Simulation summary

DFT-r2SCAN predicts that NaPrO2 (#141) (at 600 K) has a frequency below which heat is carried (50%) of 57 cm-1 and a frequency below which heat is carried (90%) of 225 cm-1.

DFT-r2SCAN predicts that Ga4Al2O9 (#165) has an electronic permittivity of 3.66, an ionic permittivity of 9.05, a refractive index of 1.91, a birefringence of 0.025, a reflectance below the gap of 0.098 and an electronic polarisability of 15.6 Å³ per formula unit.

DFT-r2SCAN gives CdCN2 (R-3m) (at 300 K) a frequency below which heat is carried (50%) of 55 cm-1 and a frequency below which heat is carried (90%) of 195 cm-1.

DFT-r2SCAN gives CuPt-ordered Ga2AsP (R3m) (remark: signs depend on the cell's orientation) an ions' part of the Pockels coefficient (r33) of 0.78 pm/V, an ions' part of the Pockels coefficient (r22) of -0.56 pm/V, an ions' part of the Pockels coefficient (r13) of -0.39 pm/V and an ions' part of the Pockels coefficient (r51) of -0.40 pm/V.

DFT-r2SCAN gives YCuZnAs2 (P3m1) (at 300 K) a cubic forces at classical thermal displacements percent of harmonic of 22, a four phonon percent of heat carrying phonons scattering of 19 and a tunnelling percent of conductivity of 5.

DFT-r2SCAN gives ZnAl2S4 (#227) an electron Frohlich coupling of 0.814, an electron polaron binding of 44 meV, an electron polaron mass of 0.49 m_e and a mean longitudinal polar phonon of 53 meV.

DFT-r2SCAN predicts that D88 Ti5Si3 has a superconducting temperature at other mu star (0.10) of 0.00 K and a superconducting temperature at other mu star (0.16) of 0.00 K.

HSE06 + spin-orbit coupling gives free holes in high quartz (SiO2) a highest power factor over relaxation time (300 K) of 31 ×10¹⁰ W/(m K² s), a highest power factor over relaxation time (600 K) of 42 ×10¹⁰ W/(m K² s) and a highest power factor over relaxation time (900 K) of 45 ×10¹⁰ W/(m K² s).

r2SCAN + spin-orbit coupling predicts that Ag2HgGeO4 (#42) (remark: The undoped crystal's own electrons and holes change the coefficient by 10 μV/K or more up to 10²¹ per cm³ at 300 K, up to 10²¹ at 600 K and up to 10²¹ at 900 K, and the second set's often at heavier doping and lower temperature too. Those values, of which some even have their sign reversed, hang on the overlap, and on giving electrons and holes the same relaxation time. r2SCAN can close a real gap. HSE06 gives these bands a gap of 0.81 eV) has a undoped carriers of each sign (300 K) of 4.9e+19 per cm³, a undoped carriers of each sign (600 K) of 1e+20 per cm³ and a undoped carriers of each sign (900 K) of 1.7e+20 per cm³.

DFT-r2SCAN gives AgZnPdF6 (#15) (at 300 K) a median speed (heat carriers along the best direction) of 1.3 km/s and a median lifetime (heat carriers along the best direction) of 3.7 ps.

DFT-r2SCAN gives MgZrPd2Sb2 (#122) (at 300 K) a frequency below which heat is carried (50%) of 47 cm-1 and a frequency below which heat is carried (90%) of 102 cm-1.

DFT-r2SCAN predicts that Sr2LaSbO6 (#148) (at 300 K) has a lattice thermal conductivity of 1.4 W/(m K), an isotopically pure lattice thermal conductivity of 1.4 W/(m K), a lattice thermal conductivity in 100 nm grains of 1.3 W/(m K), a lattice thermal diffusivity of 0.64 mm²/s, an isochoric heat capacity of 2.24 MJ/(m³ K) and a heat capacity weighted anharmonic linewidth percent of frequency of 7.4.

DFT-HSE06 predicts that CsFe(SO4)2 (#147) has an electronic permittivity of 2.73, a refractive index of 1.65, a birefringence of 0.053, a reflectance below the gap of 0.060 and an electronic polarisability of 16.1 Å³ per formula unit.

r2SCAN and r2SCAN+rVV10 predicts that WMo2Se6 (#156) (remark: signs depend on the cell's orientation) has a Pockels coefficient (r33) of 0.14 pm/V, a Pockels coefficient (r22) of 0.13 pm/V, a Pockels coefficient (r51) of -0.03 pm/V and a Pockels coefficient (r13) of -0.02 pm/V.

r2SCAN+U gives InGaVF6 (P312) a rms displacement along one axis at 0 K (In) of 0.056 Å, a rms displacement along one axis at 0 K (Ga) of 0.044 Å, a rms displacement along one axis at 0 K (V) of 0.047 Å and a rms displacement along one axis at 0 K (F) of 0.068 Å.

DFT-r2SCAN gives α-P3N5 (C2/c) a largest Pockels coefficient of 0.00 pm/V, a largest n3r of 0.00 pm/V and a largest n3r over the permittivity along the field of 0.00 pm/V.